Calculated properties

| compound | space group | theory | result |
|---|---|---|---|
| Sn2Sr5Te2 | Cmce | r2SCAN+rVV10 | density of states effective mass for electrons 3.4 m_e; Nc at 300 K 1.5e+20 per cm³; energy separation between the two lowest conduction bands 0.00 eV; hole eff. mass 0.98 m_e; density-of-states mass md* for holes 4.6 m_e; effective density of states in the valence band at 300 K 2.5e+20 per cm³ |
| BiNa3Cl6 | C2 | r2SCAN+rVV10 | density of states effective mass for electrons 2.2 m_e; Nc at 300 K 8.1e+19 per cm³; energy separation between the two lowest conduction bands 0.34 eV; hole eff. mass 4.7 m_e; density-of-states mass md* for holes 7.4 m_e; effective density of states in the valence band at 300 K 5.1e+20 per cm³ |
| SnCrMg30O32 | P4/mmm | r2SCAN+U | density of states effective mass for electrons 0.74 m_e; Nc at 300 K 1.6e+19 per cm³; energy separation to the next conduction band of the same spin 0.54 eV; hole eff. mass 44 m_e; density-of-states mass md* for holes 8.0 m_e; effective density of states in the valence band at 300 K 5.7e+20 per cm³ |
| ordered Mg0.75Cd0.25O | Pmmm | r²SCAN | density of states effective mass for electrons 0.32 m_e; Nc at 300 K 4.5e+18 per cm³; energy separation between the two lowest conduction bands 4.39 eV; hole eff. mass 1.3 m_e; density-of-states mass md* for holes 2.6 m_e; effective density of states in the valence band at 300 K 1e+20 per cm³ |